Computed values

transition-state theory on r²SCAN+rVV10 gives the reaction O-H* + Ta(NtBu)(NMe2)3 → O-Ta(NHtBu)(NMe2)3* (Ta(NtBu)(NMe2)3 = (tert-butylimido)tris(dimethylamido)tantalum) on methylated amorphous SiO<sub>2</sub> with 2.8 Si-CH<sub>3</sub>/nm² and 1.4 OH/nm² (model of SiOCH) (1.45 nm² cell, gas at 10 Pa) (remark: this method missed its lab check on sticking probabilities; one patch of a glass that a learned potential made; the product can fall back, so it assumes a further step that takes 1 s; the slab may have a lower form; with estimated vibrations) a log10(r<sub>net</sub> / s⁻¹) per site at 150 °C, competing reactions neglected of 3.1, a log10(r<sub>net</sub> / s⁻¹) per site at 250 °C, competing reactions neglected of 0.2, a log10(r<sub>net</sub> / s⁻¹) per site at 350 °C, competing reactions neglected of -2.7 and a log10(r<sub>net</sub> / s⁻¹) per site at 450 °C, competing reactions neglected of -4.8.